According to HSE06@PBE, ordered W₀.₅Mo₀.₅Se₀.₂₅Te₁.₇₅ [#6] has a calculated minimum direct band gap of 1.298 eV.

According to PBEsol0, Cd₂HgSeTe₂ [#156] (+0.75% (0001) biaxial strain) has a calculated minimum direct band gap of 0.940 eV.

According to HSE06@PBE, ZrPtSSe₃ [#6] has a calculated minimum direct band gap of 1.232 eV.

According to DFT (PBE), pre-perovskite PbTiO3 [I4/m] has a calculated minimum direct band gap of 2.421 eV.

According to HSE06@PBE, CdSnO₂ [#99] has a calculated minimum direct band gap of 1.430 eV.

According to HSE06@PBE, HfSiC₂ [#156] (+1.5% [1-100]/[0001] shear strain) has a calculated minimum direct band gap of 1.986 eV.

At the HSE06@PBE level, calcite-type GaBO3 [R-3c] (+3% biaxial strain in the (0001) plane) shows a calculated minimum direct band gap of 5.380 eV.

According to PBE0@PBE, SrSnBr₄ [#129] (under 2 GPa) has a calculated minimum direct band gap of 4.304 eV.